Calculated properties

MnCoNi5Al3 in R3m | DFT-r2SCAN | volumetric mass density 7.02 g/cm^3 | energy relative to competing phases 56 meV/atom | E_coh 4.65 eV/atom | N(EF) 0.52 per eV per atom
CuAl2-type iron distannide, (112) face | DFT-r2SCAN | vacuum work function 4.22 eV